| compound | symmetry | method | result |
|---|---|---|---|
| Pt2Cu5Ni | I4/mmm | r2SCAN | density 12.87 g cm⁻³; average nearest-neighbour interatomic distance 2.591 Å; lattice parameter a 5.183 Å; unit-cell parameter c 7.366 Å; mean Ni–neighbor distance (12 nearest neighbors) 2.596 Å; mean Cu–neighbor distance (12 nearest neighbors) 2.596 Å |
| Ge2Bi2Se5 | R3m | r²SCAN+rVV10 | density 6.641 g cm⁻³; average nearest-neighbour interatomic distance 2.768 Å; lattice parameter a 4.017 Å; unit-cell parameter c 51.43 Å; mean first-shell distance at the Se site 2.893 Å |
| Li3AgIn2Cl6 | C2 | r2SCAN | density 3.389 g cm⁻³; average nearest-neighbour interatomic distance 2.561 Å; lattice parameter a 6.671 Å; lattice parameter b 12.99 Å; unit-cell parameter c 6.692 Å; conventional unit cell angle β 105.2 ° |
| GaAu2Cu9 | P-3m1 | r2SCAN | density 11.21 g cm⁻³; average nearest-neighbour interatomic distance 2.588 Å; lattice parameter a 5.246 Å; unit-cell parameter c 6.437 Å; Ga-site bond length averaged over the 12 nearest neighbours 2.599 Å |
| Cu3TaSe2Te2 | Cmm2 | r2SCAN | density 6.614 g cm⁻³; average nearest-neighbour interatomic distance 2.484 Å; lattice parameter a 8.141 Å; lattice parameter b 8.349 Å; unit-cell parameter c 5.797 Å; Cu-site bond length averaged over the 4 nearest neighbours 2.530 Å |
| Ta2WTi3 | Amm2 | r2SCAN | density 11.11 g cm⁻³; average nearest-neighbour interatomic distance 2.743 Å; lattice parameter a 3.233 Å; lattice parameter b 4.564 Å; unit-cell parameter c 13.97 Å; Ti-site bond length averaged over the 8 nearest neighbours 2.842 Å |
| TiNiPt3 | Cm | r2SCAN | density 16.02 g cm⁻³; average nearest-neighbour interatomic distance 2.661 Å; lattice parameter a 8.612 Å; lattice parameter b 3.843 Å; unit-cell parameter c 6.028 Å; conventional unit cell angle β 134.0 ° |
| ordered AlGe0.5Si0.5 | Cm | PBEsol | density 3.731 g cm⁻³; average nearest-neighbour interatomic distance 2.550 Å; lattice parameter a 5.400 Å; lattice parameter b 5.168 Å; unit-cell parameter c 5.431 Å; conventional unit cell angle β 114.7 ° |